DFT results

* a-SiO2 slab with 4.1 surface OH per nm², reaction O-[C4H12NSi]* + TiCl4 → O-TiCl3* + [C4H12NSi]Cl at a full inhibitor layer of bis(dimethylamino)dimethylsilane (bound by SiMe2(NMe2)2 + H* → SiC4H12N* + C2H7N; 2.1 per nm²), 1.45 nm² cell, gas at 10 Pa: transition-state theory on optB88-vdW//r2SCAN+rVV10 (remark: not checked against measurements; one patch of a glass that a learned potential made; the slab has a lower form; with estimated vibrations) log10 of the net rate per site in s⁻¹ at 150 °C, for this reaction in the absence of competing ones -12.7, log10 of the net rate per site in s⁻¹ at 250 °C, for this reaction in the absence of competing ones -10.4, log10 of the net rate per site in s⁻¹ at 350 °C, for this reaction in the absence of competing ones -8.8